First-principles data

Calculations on Cu2SiSe3 (010) [Cmc21] (outermost layer Cu2SiSe3, subsurface Cu2SiSe3) with DFT (r2SCAN) yield a surface relaxation Δz of the outer Se atoms (relative to the slab center, outward positive) of 0.10 Å, a surface relaxation Δz of the outer Si atoms (relative to the slab center, outward positive) of -0.96 Å and a surface relaxation Δz of the outer Cu atoms (relative to the slab center, outward positive) of -0.73 Å.